Calculated properties

## 4H-SiC(0001) with a full monolayer of hydrogen atop the surface silicon atoms, surface C atom (bonded to 3 Si, and to O of the adsorbate; 0.5 Å below the adsorbate-free surface's top heavy atom) beside adsorbed atomic O, 1.02 nm⁻² coverage
r2SCAN+rVV10 results
remark: at best metastable, as a reacted form is lower; a bond of the surface opens
shortest bond length C-Si: 1.86 Å
longest bond length C-Si: 1.96 Å
bond length C-O (to the adsorbate): 1.48 Å